r²SCAN+rVV10 gives Sn$_2$YTl$_3$Se$_6$ in C2/m a reflectance at 450 nm of 37 %, a reflectance at 550 nm of 34 %, a reflectance at 633 nm of 35 % and a reflectance at 650 nm of 34 %. DFT-r2SCAN predicts that ZrCu6Si2 in P4/mmm has a bulk modulus B of 157 GPa. r²SCAN+rVV10 gives C$_{20}$H$_6$F$_{10}$N$_2$O$_2$ in P-1 an energy above the convex hull of 314 meV per atom, a cohesive energy per atom of 5.37 eV per atom and a mass density of 1.92 g/cm³. r²SCAN+U predicts that SrFeBP$_2$O$_{10}$H$_2$ in C2/c has a calculated bandgap of 2.8 eV. DFT-r2SCAN gives Zn$_5$PdBa$_2$ in Cmcm a small-sphere absorption in water over the 400–700 nm range of 21 μm²/μm³ and a small-sphere absorption in water over the 700–1350 nm range of 4.2 μm²/μm³. r²SCAN+U shifted to the HSE06 gap gives V$_2$K$_3$Br$_2$F$_5$ in I4/mmm a static refractive index n(0) of 1.62, an ε$_∞$ of 2.63, an index of refraction n for 589 nm light of 1.64, a long-wavelength birefringence of 0.053, a birefringence at 589 nm of 0.059 and a reciprocal dispersive power of 50. DFT-r2SCAN gives Cu3Au3Al2 in Pmmm a d$_{NN}$(Cu–Au) of 2.63 Å, a closest Cu–Cu contact distance of 2.63 Å and a d$_{NN}$(Au–Al) of 2.64 Å. DFT-r2SCAN predicts that Cr$_2$Ba$_2$OSe$_2$F$_2$ in I4/mmm has a maximum local spin magnetic moment μ$_{spin}$ within a sphere of 3.03 Bohr magnetons, a mean spin-splitting energy over the uppermost 1 eV of the occupied bands of 0.113 eV, a splitting between spin-up and spin-down bands averaged over the bottom 1 eV of empty states of 0.38 eV, a maximum current spin polarization of 10 % and a total energy of the lowest non-AM ordering minus that of the lowest AM ordering of 0.0 meV per magnetic atom. r²SCAN+U gives FeVO4 in Imma a hole mass along the a-axis of 2.1 mₑ, a hole effective mass along the c axis of 3.6 mₑ and a hole mass along the b-axis of 3.8 mₑ. DFT-r2SCAN gives LaNb2Al4 in I4/mmm (remark: metallic, and in good metals electrons carry most of the heat) an electron thermal conductivity k$_e$ at 300 K (WF law) of 10 W m⁻¹ K⁻¹, a K/G of 1.85, a speed of sound (longitudinal) of 5.84 km s⁻¹, a transverse speed of sound of 3.27 km s⁻¹, an average acoustic velocity of 3.64 km s⁻¹, a Debye temp. of 404 K and a glass limit of κ$_{lat}$ of 0.95 W m⁻¹ K⁻¹. DFT-r2SCAN predicts that GaTa$_2$C MAX phase in P6$_3$/mmc has a reflectance at 450 nm of 47 %, a reflectance at 550 nm of 45 %, a reflectance at 633 nm of 48 % and a reflectance at 650 nm of 49 %. DFT-r2SCAN gives SnWTi$_2$ in P4/mmm a plasma frequency of 3.43 eV, a Fermi-surface rms average of v$_F$ of 3.58 ×10⁵ m/s, a ρ$_0$ × λ of 16.4 ×10⁻¹⁶ Ω m², an ω$_p$,min of 3.29 eV, a Drude plasma energy (maximum over directions) of 3.70 eV and a ρλ along the most favorable axis of 13.8 ×10⁻¹⁶ Ω m². r²SCAN+rVV10 predicts that C$_{20}$H$_{12}$CuN$_2$O$_4$ in P2$_1$/c has a hole mass along the a-axis of 27 mₑ. DFT-r2SCAN gives CoFeLa$_2$Si$_2$ in P-4m2 a magnetic polarization J of 0.027 T and a degree of spin polarisation at the Fermi energy of -45 %. DFT-r2SCAN gives AlPdLa$_2$ in R3m a d$_{NN}$(Pd–Al) of 2.68 Å, a d$_{NN}$(La–Pd) of 3.12 Å and a d$_{NN}$(La–Al) of 3.15 Å. DFT-r2SCAN gives Zn$_3$Pd$_2$La in P6/mmm an interband part of Im ε(ω) at a photon energy of 3 eV of 8.7 and an interband part of Im ε(ω) at a photon energy of 5 eV of 7.2. DFT-r2SCAN predicts that Er3InK4O8 in R-3m has a formation energy from the elements of -2.7 eV per atom. r²SCAN+U gives TaMnO$_5$ in Pnma a formation energy from the elements of -2.2 eV per atom. DFT-r2SCAN gives Sc$_8$P$_4$Se$_3$ in C2/m a colour parameter L* of 60, a CIE 1976 a* coordinate of 2, a b* value of -6 and a metric chroma C*$_{ab}$ of 7. DFT-r2SCAN gives Pd7Al2Si2 in Imm2 a d$_{NN}$(Pd–Si) of 2.36 Å and a d$_{NN}$(Pd–Al) of 2.44 Å. DFT-r2SCAN predicts that Pd$_2$RhLa$_8$ in C2/m has a volume of 33 A^3/atom. r²SCAN+rVV10 shifted to the HSE06 gap predicts that C$_{16}$H$_{18}$Cl$_2$N$_2$OZn in P-1 has a refractive index at 589 nm at 53° to the c axis of 1.67, an index of refraction at 589 nm along a principal axis tilted 13° from a of 1.78 and a refractive index at 589 nm at 37° to the c axis of 2.14. DFT-r2SCAN predicts that Tl$_2$H$_2$F$_5$ in P-1 has an energy above the convex hull of 45 meV per atom, a cohesive energy per atom of 3.29 eV per atom, a mass density of 6.02 g/cm³ and a ΔH$_f$ (incl. SOC) of -1.788 eV per atom. DFT-r2SCAN gives Zr$_3$C$_2$P in P6$_3$/mmc a reflectance at 450 nm of 42 %, a reflectance at 550 nm of 52 %, a reflectance at 633 nm of 50 % and a reflectance at 650 nm of 48 %. DFT-r2SCAN gives Pt$_4$Rh$_3$Mn$_2$ in C2/m a Mn 3d contribution to N(E$_F$) in states per eV per Mn atom of 0.31, a Rh 4d contribution to N(E$_F$) in states per eV per Rh atom of 1.47 and a Pt 5d contribution to N(E$_F$) in states per eV per Pt atom of 0.75. DFT-r2SCAN predicts that NiPb3Tb5 in P6_3/mcm (remark: metallic, and in good metals electrons carry most of the heat) has a K/G of 1.80, a speed of sound (longitudinal) of 3.32 km s⁻¹, a transverse speed of sound of 1.87 km s⁻¹, an average acoustic velocity of 2.08 km s⁻¹, a Debye temp. of 207 K and a glass limit of κ$_{lat}$ of 0.44 W m⁻¹ K⁻¹. DFT-r2SCAN predicts that MoNb$_2$Ti$_3$B$_4$ in Amm2 has an unscreened Drude plasma frequency ħω_p of 3.90 eV, a lowest unscreened intraband plasma energy over electric-field directions of 3.38 eV, a position of the lowest plasmon resonance of 21.75 eV, a solar absorptance of an opaque sample of 44 %, a luminous transmittance of a 10 nm thick film of 19 % and a spectral extent of optical hyperbolicity of 0.00 eV. r²SCAN+rVV10 shifted to the HSE06 gap predicts that MnCd$_2$Se$_3$ in Cc has a static refractive index n(0) of 2.44, an ε$_∞$ of 5.93, an index of refraction n for 589 nm light of 2.76, a long-wavelength birefringence of 0.003, a birefringence at 589 nm of 0.032 and an energy at which direct absorption first reaches 1 per micrometre of 2.09 eV. DFT-r2SCAN gives Pd$_4$TiZr$_2$As$_4$ in Pm a Ti-site V$_{zz}$ of 2.73 ×10²¹ V/m², a Ti quadrupolar asymmetry parameter η$_Q$ of 0.84, a magnitude of e²qQ/h at the Ti site of 16.3 MHz and a position of the highest-frequency peak in the titanium NQR spectrum of 3.23 MHz. DFT-r2SCAN gives Ga$_2$Zn$_4$Ba$_3$ in C2/m a spectral extent of optical hyperbolicity of 0.00 eV and a ⟨ε$_2$^inter⟩ (800–2500 nm) of 33. DFT-r2SCAN gives AgRhCa$_2$C in P4/mmm an interband part of Im ε(ω) at a photon energy of 3 eV of 9.0 and an interband part of Im ε(ω) at a photon energy of 5 eV of 3.1. DFT-r2SCAN predicts that GaCu$_6$O$_8$Cl in Fm-3m has a d$_{NN}$(Cu–O) of 1.88 Å, a d$_{NN}$(Ga–O) of 2.16 Å and a d$_{NN}$(Cu–Cl) of 3.17 Å.